DFT results

Crystal & Symmetry & Case & lab value & Method & Remark & Result \\
\hline
K2NiF4-type Ba2SnO4 & - & [110] axis strained uniaxially by +1% & - & r²SCAN & - & onset of strong absorption (10 per μm) 4.566 eV; reflectance at 589 nm 11.88 %; refractive index at 589 nm 2.052; extinction coefficient at 589 nm 0.000; refractive index at 193 nm 2.510; extinction coefficient at 193 nm 0.803 \\
Lu2Pt2O7 & Fd-3m, cubic & -1.2% biaxial strain parallel to (111) & - & HSE & - & onset of strong absorption (10 per μm) 4.545 eV; reflectance at 589 nm 17.67 %; refractive index at 589 nm 2.451; extinction coefficient at 589 nm 0.000; refractive index at 193 nm 1.946; extinction coefficient at 193 nm 1.538 \\
SeO2 & Pmc2_1, orthorhombic & +2% biaxial strain parallel to (010), zero out-of-plane strain & unstrained SeO2 (P42/mbc): refractive index = 1.76 (at 589 nm) & DSH & - & onset of strong absorption (10 per μm) 6.938 eV; reflectance at 589 nm 9.420 %; refractive index at 589 nm 1.886; extinction coefficient at 589 nm 0.000; refractive index at 193 nm 2.424; extinction coefficient at 193 nm 0.000 \\
KIF6 & R-3m & - & - & HSEsol & - & onset of strong absorption (10 per μm) 5.001 eV; reflectance at 589 nm 5.721 %; refractive index at 589 nm 1.629; extinction coefficient at 589 nm 0.000; refractive index at 193 nm 0.643; extinction coefficient at 193 nm 0.040 \\
chalcopyrite AgAlSe2 & - & [110] axis strained uniaxially by -1.6% & unstrained AgAlSe2 (chalcopyrite, I-42d): refractive index = 2.47 & r²SCAN & - & onset of strong absorption (10 per μm) 3.290 eV; reflectance at 589 nm 21.83 %; refractive index at 589 nm 2.749; extinction coefficient at 589 nm 0.109; refractive index at 193 nm 2.502; extinction coefficient at 193 nm 1.587 \\
Mg8SnSi3O16 & Pm, monoclinic & - & - & GGA-PBEsol & - & onset of strong absorption (10 per μm) 4.116 eV; reflectance at 589 nm 8.556 %; refractive index at 589 nm 1.827; extinction coefficient at 589 nm 0.000; refractive index at 193 nm 2.071; extinction coefficient at 193 nm 0.189 \\
SbGaO2Se & P4mm, tetragonal & +1.5% biaxial strain parallel to (001) & - & r²SCAN0 & - & onset of strong absorption (10 per μm) 3.848 eV; reflectance at 589 nm 20.90 %; refractive index at 589 nm 2.684; extinction coefficient at 589 nm 0.000; refractive index at 193 nm 2.503; extinction coefficient at 193 nm 1.849 \\
ZnGa2S2TeSe & P1, triclinic & +1.6% [001] uniaxial strain, lateral dimensions fixed & - & SCAN+rVV10 & - & onset of strong absorption (10 per μm) 2.681 eV; reflectance at 589 nm 26.03 %; refractive index at 589 nm 3.077; extinction coefficient at 589 nm 0.133; refractive index at 193 nm 2.088; extinction coefficient at 193 nm 2.123 \\
RbAlS2 & C2/c & - & - & r²SCAN+D3(BJ) & - & onset of strong absorption (10 per μm) 4.986 eV; reflectance at 589 nm 10.47 %; refractive index at 589 nm 1.957; extinction coefficient at 589 nm 0.000; refractive index at 193 nm 2.669; extinction coefficient at 193 nm 1.042 \\
Rb2GeBr3Cl2I & P1 & Cm order with 40% unlike pairs & - & r²SCAN & - & onset of strong absorption (10 per μm) 5.152 eV; reflectance at 589 nm 12.02 %; refractive index at 589 nm 2.003; extinction coefficient at 589 nm 0.297; refractive index at 193 nm 2.050; extinction coefficient at 193 nm 0.781 \\
zircon-type ScVO4 & I41/amd & - & - & r²SCAN & - & onset of strong absorption (10 per μm) 3.876 eV; reflectance at 589 nm 16.90 %; refractive index at 589 nm 2.396; extinction coefficient at 589 nm 0.000; refractive index at 193 nm 2.472; extinction coefficient at 193 nm 1.339 \\
AgTaO3 & C2/m, monoclinic & - & - & rev-vdW-DF2 & - & onset of strong absorption (10 per μm) 3.161 eV; reflectance at 589 nm 19.57 %; refractive index at 589 nm 2.587; extinction coefficient at 589 nm 0.013; refractive index at 193 nm 1.998; extinction coefficient at 193 nm 1.269 \\
YInC3N6 & Cm, monoclinic & - & - & DD-PBE0 & - & onset of strong absorption (10 per μm) 4.572 eV; reflectance at 589 nm 13.15 %; refractive index at 589 nm 2.138; extinction coefficient at 589 nm 0.000; refractive index at 193 nm 2.354; extinction coefficient at 193 nm 0.687 \\
MgGeIn2O5 & P3m1, trigonal & - & - & HSE & - & onset of strong absorption (10 per μm) 3.808 eV; reflectance at 589 nm 16.31 %; refractive index at 589 nm 2.355; extinction coefficient at 589 nm 0.000; refractive index at 193 nm 2.126; extinction coefficient at 193 nm 1.426 \\
GaVO4 & I4_1/amd, tetragonal & - & - & r²SCAN & - & onset of strong absorption (10 per μm) 3.658 eV; reflectance at 589 nm 16.67 %; refractive index at 589 nm 2.380; extinction coefficient at 589 nm 0.000; refractive index at 193 nm 1.535; extinction coefficient at 193 nm 1.108 \\
Sn2Cd2S3Se & Pmm2, orthorhombic & keeping the Pb2Cd2S3Se lattice & - & r²SCAN & - & onset of strong absorption (10 per μm) 1.844 eV; reflectance at 589 nm 33.96 %; refractive index at 589 nm 3.401; extinction coefficient at 589 nm 1.109; refractive index at 193 nm 1.345; extinction coefficient at 193 nm 1.952 \\
BeCd3TeS3 & Amm2, orthorhombic & - & - & BEEF-vdW & - & onset of strong absorption (10 per μm) 2.682 eV; reflectance at 589 nm 23.27 %; refractive index at 589 nm 2.842; extinction coefficient at 589 nm 0.231; refractive index at 193 nm 1.960; extinction coefficient at 193 nm 1.833 \\
RbScGaF7 & Immm, orthorhombic & - & - & HSE & - & onset of strong absorption (10 per μm) 8.813 eV; reflectance at 589 nm 3.736 %; refractive index at 589 nm 1.479; extinction coefficient at 589 nm 0.000; refractive index at 193 nm 1.588; extinction coefficient at 193 nm 0.000 \\
Mg3Al2P4 & C2/c, monoclinic & under 3 GPa pressure & - & r²SCAN & - & onset of strong absorption (10 per μm) 3.118 eV; reflectance at 589 nm 28.25 %; refractive index at 589 nm 3.269; extinction coefficient at 589 nm 0.003; refractive index at 193 nm 1.713; extinction coefficient at 193 nm 2.922 \\
CaAgSb & Pnma, orthorhombic & +0.5% biaxial strain parallel to (001) & - & ωB97X & - & onset of strong absorption (10 per μm) 5.301 eV; reflectance at 589 nm 20.37 %; refractive index at 589 nm 2.645; extinction coefficient at 589 nm 0.000; refractive index at 193 nm 4.314; extinction coefficient at 193 nm 1.689 \\
As2SSe2 & C2/m & at 1 GPa & - & r²SCAN+D3(BJ) & doubtful & onset of strong absorption (10 per μm) 1.240 eV \\
Al3AsS3 & Cm, monoclinic & - & - & sX-LDA & - & onset of strong absorption (10 per μm) 3.978 eV; reflectance at 589 nm 18.37 %; refractive index at 589 nm 2.500; extinction coefficient at 589 nm 0.005; refractive index at 193 nm 2.370; extinction coefficient at 193 nm 2.230 \\
octahydridosilsesquioxane (Si2O3H2) & - & - & - & TM & - & onset of strong absorption (10 per μm) 7.151 eV; reflectance at 589 nm 5.184 %; refractive index at 589 nm 1.590; extinction coefficient at 589 nm 0.000; refractive index at 193 nm 1.890; extinction coefficient at 193 nm 0.001 \\
Zn2In2As2SeS & Pm, monoclinic & - & - & HSE & - & onset of strong absorption (10 per μm) 2.724 eV; reflectance at 589 nm 25.84 %; refractive index at 589 nm 3.056; extinction coefficient at 589 nm 0.182; refractive index at 193 nm 1.925; extinction coefficient at 193 nm 2.347 \\
ZnN6 & C2, monoclinic & under 4 GPa pressure & - & r²SCAN & - & onset of strong absorption (10 per μm) 3.948 eV; reflectance at 589 nm 14.01 %; refractive index at 589 nm 2.196; extinction coefficient at 589 nm 0.000; refractive index at 193 nm 1.532; extinction coefficient at 193 nm 2.510 \\
Ga2F3 & C2/m, monoclinic & - & - & evGW@r²SCAN & - & onset of strong absorption (10 per μm) 5.338 eV; reflectance at 589 nm 9.050 %; refractive index at 589 nm 1.861; extinction coefficient at 589 nm 0.000; refractive index at 193 nm 2.262; extinction coefficient at 193 nm 0.938 \\
ZnAl2S2TeSe & P1, triclinic & - & - & GGA-PBEsol & - & onset of strong absorption (10 per μm) 3.003 eV; reflectance at 589 nm 24.73 %; refractive index at 589 nm 2.978; extinction coefficient at 589 nm 0.005; refractive index at 193 nm 2.053; extinction coefficient at 193 nm 2.292 \\
alpha-SrAl2O4 & - & -0.5% biaxial strain parallel to (010) & unstrained SrAl2O4 (P21): refractive index = 1.663 (at 589 nm, greatest principal value) & HSE & - & onset of strong absorption (10 per μm) 7.342 eV; reflectance at 589 nm 5.667 %; refractive index at 589 nm 1.625; extinction coefficient at 589 nm 0.000; refractive index at 193 nm 1.853; extinction coefficient at 193 nm 0.009 \\
Mg3CrO6 & R3, rhombohedral & - & - & mBJ & - & onset of strong absorption (10 per μm) 1.532 eV; reflectance at 589 nm 28.68 %; refractive index at 589 nm 3.100; extinction coefficient at 589 nm 0.758; refractive index at 193 nm 1.286; extinction coefficient at 193 nm 1.327 \\
Rb2Ag2ZrSe4 & C222, orthorhombic & under 4 GPa pressure & - & GGA-PBEsol & - & onset of strong absorption (10 per μm) 2.460 eV; reflectance at 589 nm 27.59 %; refractive index at 589 nm 3.206; extinction coefficient at 589 nm 0.138; refractive index at 193 nm 2.129; extinction coefficient at 193 nm 1.297 \\
Cu2ZnSnS4 & Pmn2_1, orthorhombic & under 8 GPa pressure & Cu2ZnSnS4 (I-4) at ambient pressure: refractive index = 2.812 (at 619.9 nm, 300 K, spectroscopic ellipsometry) & HSE & - & onset of strong absorption (10 per μm) 3.326 eV; reflectance at 589 nm 21.21 %; refractive index at 589 nm 2.697; extinction coefficient at 589 nm 0.158; refractive index at 193 nm 2.610; extinction coefficient at 193 nm 1.367 \\
HgBrI & Cmc2_1, orthorhombic & - & - & DFT-LDA & - & onset of strong absorption (10 per μm) 2.372 eV; reflectance at 589 nm 26.72 %; refractive index at 589 nm 3.132; extinction coefficient at 589 nm 0.149; refractive index at 193 nm 1.793; extinction coefficient at 193 nm 1.821 \\